## PtNi3 (Pmmm), +2.4% uniaxial strain along [010], other dimensions held
PET-OMat-S (machine-learned potential) results
strain energy E_s: 5.424 meV/atom
uniaxial stress (+ tensile, − compressive): 5.934 GPa

## ordered W0.75Mo0.25O3 (Pmm2), (001) plane strained biaxially by +1.5%
PET-MAD-S 1.6 (machine-learned potential) results
strain energy E_s: 7.318 meV/atom
average in-plane stress (σ_xx + σ_yy)/2 (tensile > 0): 5.597 GPa

## GeSb2Te4, two-dimensional structure, biaxially strained in plane by +3%
CHGNet 0.3.0 (machine-learned potential) results
strain energy E_s: 3.627 meV/atom
mean in-plane 2D stress (positive = tensile): 0.707 N/m

## Mn3Co2O5 (R-3m), (11-20) plane strained biaxially by -2.25%
rigid-ion Morse (force field) results
strain energy E_s: 9.356 meV/atom
average in-plane stress (σ_xx + σ_yy)/2 (tensile > 0): -6.601 GPa

## ordered Si0.5Ge0.5 (P3m1), -1% uniaxial deformation along [0001]
Tersoff (force field) results
strain energy E_s: 1.087 meV/atom
uniaxial stress (+ tensile, − compressive): -1.633 GPa

## hcp Ir (P63/mmc), +2% biaxial strain in the (0001) plane
MEAM (force field) results
strain energy E_s: 27.38 meV/atom
average in-plane stress (σ_xx + σ_yy)/2 (tensile > 0): 14.66 GPa

## CoAgNi (P3m1), -2.25% uniaxial strain along [0001]
MACE-MPA-0 (machine-learned potential) results
strain energy E_s: 4.645 meV/atom
uniaxial stress (+ tensile, − compressive): -4.968 GPa

## InGa2AlP4 (Pm), -2% uniaxial deformation along [001]
MACE-MPA-0 (machine-learned potential) results
strain energy E_s: 2.887 meV/atom
uniaxial stress (+ tensile, − compressive): -2.057 GPa

## RhCo (P-6m2), (11-20) plane strained biaxially by +0.5%
MACE-MPA-0 (machine-learned potential) results
strain energy E_s: 0.856 meV/atom
average in-plane stress (σ_xx + σ_yy)/2 (tensile > 0): 2.120 GPa

## willemite-II Si3N4 (I-43d), (001) plane strained biaxially by +2%
PET-OMat-S+D3(BJ) (machine-learned potential) results
strain energy E_s: 9.432 meV/atom
average in-plane stress (σ_xx + σ_yy)/2 (tensile > 0): 7.625 GPa

## ordered ZrBr2.5Cl1.5 (P1), (010) biaxial strain, ε_∥ = +2.4%, ε_⊥ = 0
PBE+D3(BJ) results
strain energy E_s: 2.852 meV/atom
average in-plane stress (σ_xx + σ_yy)/2 (tensile > 0): 0.663 GPa

## c-Na3SbS4, -2% uniaxial deformation along [111]
MACE-MPA-0+D3(BJ) (machine-learned potential) results
strain energy E_s: 0.570 meV/atom
uniaxial stress (+ tensile, − compressive): -0.446 GPa

## Sc3Zn2CdGa3O12 (Cm), -2% uniaxial deformation along [010]
PET-OMAD-S (machine-learned potential) results
strain energy E_s: 2.404 meV/atom
uniaxial stress (+ tensile, − compressive): -3.353 GPa

## NbP (I41md), (001) plane strained biaxially by -0.8%
PET-OMAD-S (machine-learned potential) results
strain energy E_s: 1.990 meV/atom
average in-plane stress (σ_xx + σ_yy)/2 (tensile > 0): -2.564 GPa

## Au3Ag3Sn2 (Pmm2), +1.6% uniaxial deformation along [010]
GGA-PBEsol results
strain energy E_s: 1.364 meV/atom
uniaxial stress (+ tensile, − compressive): 1.515 GPa

## ordered Hf0.6Zr0.4N (C2/m), -2.4% uniaxial deformation along [001]
optB88-vdW results
remark: doubtful: it includes the strain energy of another functional's geometry
strain energy E_s: 12.87 meV/atom